DFT results

MgZn2Se3 (Cc), Li on Mg's site, in the growth that favours it most | r2SCAN with HSE06 band edges (remark: further charges may be stable) | formation energy at the VBM for charge state +1 1.34 eV | formation energy at the VBM for charge state 0 0.93 eV | formation energy at the VBM for charge state -1 1.43 eV
orthorhombic strontium bismuth niobium oxide, vacancy on the Nb sublattice | r2SCAN with HSE06 band edges | (+/0) CTL above the VBM 0.86 eV | (+/0) CTL below the CBM 2.77 eV | (0/-) CTL above the VBM 1.43 eV | (0/-) CTL below the CBM 2.21 eV | (-/2-) CTL above the VBM 1.68 eV | (-/2-) CTL below the CBM 1.96 eV
monoclinic Ba2RuF8 (barium ruthenium fluoride) (C2/m, #12), (110) slab, top layer F, then Ba, from the bulk band edges | HSE06 hybrid DFT | VBM depth below vacuum 6.71 eV
hexagonal Sm3MnGaS7 (samarium manganese gallium sulfide) (P63, #173), (10-10) slab, top layer half a layer of Mn, then 2 S, from the bulk band edges | r2SCAN meta-GGA (remark: 4f levels left out) | electron affinity χ 3.12 eV
orthorhombic GaMg2PN4 (Pmn21, #31), C-on-N substitution, 4b position, fractional coordinates 0.22, 0.81, 0.09 | r2SCAN with HSE06 band edges | ZPL of the conduction-band-to-defect transition (initial charge state 0) 2.20 eV | Franck-Condon shift dFC for capture of an electron by a center of charge 0 0.75 eV | avg. phonon energy (e⁻ capture at q = 0) 78 meV | Huang–Rhys factor S (lower bound, electron capture, q = 0) 9.7 | classical NMP barrier (e⁻ capture, initial charge state 0) 0.70 eV | emission peak energy for radiative electron capture in charge state 0 1.45 eV
triclinic Cu2C3S3(111) surface (P-1, #2), top layer Cu, then Cu2C6S6 | r2SCAN meta-GGA | out-of-plane displacement of outer copper atoms (positive away from the slab centre) -0.67 Å
Al0.5Fe0.5F3 (R-3c, #167), statistically disordered mixed crystal | r2SCAN+U | ΔE_mix 14.4 meV per atom | regular solution parameter Ω 0.230 eV per shared site | net spin magnetic moment per atom 0.00 μ_B/atom | density 3.51 g/cc | relative volume deviation from Vegard's law -0.8 %
orthorhombic SmCsSiS4 (P212121, #19), P-on-Si substitution | HSE06 hybrid DFT (remark: 4f levels left out) | (+/-) CTL above the VBM 2.78 eV | (+/-) CTL below the CBM 1.04 eV
monoclinic C8H5CoKO5 (C2/c, #15) | r2SCAN+rVV10 | exfoliation energy per unit area 16.3 meV/Å² | energy cost per atom of exfoliating a layer 17 meV per atom | monolayer ionization energy 3.01 eV | χ (monolayer) 1.54 eV
rhombohedral Co-Ga-Al compound Co3GaAl3 (R-3m, #166), isolated Si impurity | r2SCAN meta-GGA (remark: it replaces Ga) | heat of solution ΔH_sol at the solubility limit -0.16 eV | ΔV -2.8 Å³ per solute atom
orthorhombic barium zinc oxide(100) surface (Cmcm, #63), top layer BaZnO2, then BaZnO2, from the bulk band edges | HSE06 hybrid DFT | electron affinity χ 1.06 eV
Ba3Zn5In2O11 (F-43m), (100) surface, ending in half a plane of Zn over Ba, from the bulk band edges | HSE06 hybrid DFT | VBM depth below vacuum 4.61 eV
triclinic aluminum orthovanadate (P-1, #2), vacancy on the Al sublattice, site multiplicity 2, Wyckoff letter i, coordinates 0.46, 0.38, 0.71 | r2SCAN with HSE06 band edges (remark: further charges may be stable) | ZPL of the conduction-band-to-defect transition (initial charge state -2) 2.49 eV | Franck-Condon shift dFC for capture of an electron by a center of charge -2 0.86 eV | avg. phonon energy (e⁻ capture at q = -2) 91 meV | Huang–Rhys factor S (lower bound, electron capture, q = -2) 9.5 | classical NMP barrier (e⁻ capture, initial charge state -2) 0.76 eV | emission peak energy for radiative electron capture in charge state -2 1.62 eV
strontianite (SrCO3) (Pnma), F on O's site, site 4c at 0.1 0.25 0.59, in the growth that favours it most | r2SCAN with HSE06 band edges (remark: further charges may be stable) | formation energy at the VBM for charge state +1 -0.93 eV | formation energy at the VBM for charge state 0 2.44 eV | formation energy at the VBM for charge state -1 5.82 eV
wadeite (ZrK2Si3O9), Si antisite on the Zr site, at the allowed chemical potentials that minimize its formation energy | r2SCAN with HSE06 band edges | defect formation energy at mid-gap 0.78 eV
VOF3 (P21/c) | r2SCAN+rVV10 with HSE06 band edges (remark: only lower bounds) | p-type pinning level above the valence band edge 2.70 eV
rhombohedral Ti3TaS8 (titanium tantalum sulfide) (R-3m, #166) | r2SCAN+rVV10 | exfoliation energy per unit area 19.9 meV/Å² | energy cost per atom of exfoliating a layer 67 meV per atom | exfoliation energy for a more favorable stacking order 22.4 meV/Å² | N(EF) of the monolayer 0.44 per eV per atom | single-layer work function Φ 5.61 eV
orthorhombic Ba2MgBiSb (barium magnesium bismuth antimonide) (Cmc21, #36), (021) slab, top layer half a layer of Ba, then half a layer of BaSb and BaBi and, on the other side, top layer half a layer of BaSb, then half a layer of Ba and Sb | r2SCAN+rVV10 | surface energy averaged over both terminations 0.69 J m-2 | directionally averaged mean tensile surface stress f 0.0 N/m
scheelite-type yttrium vanadate(101) surface, top layer Y, then O, from the bulk band edges | r2SCAN meta-GGA | VBM depth below vacuum 6.13 eV
zinc-blende ZnTe, interstitial H, at the allowed chemical potentials that minimize its formation energy | r2SCAN+rVV10 with HSE06 band edges | defect formation energy at mid-gap 2.17 eV
orthorhombic Sr-La-Ga compound SrLaGa3(010) surface (Cmcm, #63), top layer Sr, then Ga | r2SCAN meta-GGA | E_surf 0.35 J m-2
tetragonal Hf2NbSi2 (hafnium niobium silicide) (P4/mbm, #127), (100) slab, top layer Nb, then Si and, on the other side, top layer Si, then Hf | r2SCAN meta-GGA | surface energy averaged over both terminations 2.58 J m-2 | directionally averaged mean tensile surface stress f 1.8 N/m
rhombohedral Ba3Rh2RuO9 (barium rhodium ruthenium oxide) (R3m, #160), (10-11) slab, top layer BaO, then Ba, O, 2 O and Ru | r2SCAN meta-GGA | WF 2.59 eV
zincite (zinc monoxide), Mg–F defect pair (Mg(Zn)–F(O)) | r2SCAN meta-GGA | E_bind (positive if bound) for F(O)^{+} + Mg(Zn)^{0} ⇌ (F(O)-Mg(Zn))^{+} 0.06 eV
zinc-blende gallium mononitride (F-43m, #216), Zn-on-Ga substitution, at the allowed chemical potentials that minimize its formation energy | r2SCAN with HSE06 band edges (remark: further charges may be stable) | formation energy at the VBM for charge state -1 3.18 eV
rutile tin(IV) oxide, Sb–Ga defect pair (Sb(Sn)–Ga(Sn)) | HSE06 hybrid DFT | E_bind (positive if bound) for EF at the VBM -0.19 eV | E_bind (positive if bound) for EF at midgap 0.46 eV | E_bind (positive if bound) for EF at the CBM 0.46 eV | E_bind (positive if bound) for neutral pair from neutral constituents 2.62 eV
CuMnCrO4 (Imma), (001) surface, ending in Cu over Mn2O4, from the bulk band edges | r2SCAN meta-GGA | electron affinity χ 4.12 eV
sinoite (disilicon dinitride oxide), N–F defect pair (N(O)–F(O)) | HSE06 hybrid DFT (remark: F_O–N_O(-2) has rearranged away from the named sites) | (0/2-) CTL above the VBM 4.43 eV | (0/2-) CTL below the CBM 2.18 eV
orthorhombic BaAgScS3 (barium silver scandium sulfide) (Pnma, #62), Zr-on-Sc substitution, at the allowed chemical potentials that minimize its formation energy | r2SCAN with HSE06 band edges (remark: further charges may be stable) | defect formation energy at mid-gap 0.41 eV
cubic rubidium auride(100) surface (Pm-3m, #221), top layer half a layer of Rb, then Au | r2SCAN meta-GGA (remark: The ionisation energy lies outside the usual range, so it may be wrong) | E_surf 0.35 J m-2
tetragonal HfTi2Ni4Sb4 (hafnium titanium nickel antimonide) (I-42m, #121), (110) slab, top layer HfNi2Sb2, then Ni, from the bulk band edges | r2SCAN meta-GGA | electron affinity χ 3.88 eV
rhombohedral ScIr3Si7 (scandium iridium silicide) (R-3c, #167), (10-11) slab, top layer half a layer of IrSi, then Si, Si, IrSi and Sc | r2SCAN meta-GGA | WF 4.62 eV